DFT results

Measurements on GaN (P63mc) find a formation enthalpy of -37.7 kcal/mol (N2 equilibrium pressure).
Q: What does RPA@r2SCAN give for rocksalt GaN (space group Fm-3m)?
A: The formation energy from the elements is -0.17 eV/atom.

Task: estimate the PET-OMAD-S (machine-learned potential) result for In2B2AsSb3 (space group P-4m2).
Answer: formation energy from the elements 0.27 eV/atom